Simulation summary

We ran r2SCAN on an extra Ni atom in amorphous CaMgSi2O6 (charge +2, mean over cells' lowest sites) (remark: this method missed its lab check; a learned potential made the glass) and found that its nearest-neighbor distance of Ni is 1.98 angstrom.
We ran r2SCAN on Ni substituting for Si at the 30° Si-core basal Shockley partial in SiC (space group P63mc, No. 186) (4H polytype, Burgers vector 1/3⟨1-100⟩, line along ⟨11-20⟩, glide plane (0001), core structure: glide set, with its core atoms paired along the line, one defect per 12.3 Å of line) and found that its nearest-neighbour distance of Ni in the bulk, charge state -1 is 1.97 angstrom, its Löwdin atomic charge on Ni in the bulk (q = -1) is 1.12 e and its Hirshfeld moment on the Ni atom in the bulk crystal (q = -1) is 1.58 μ_B.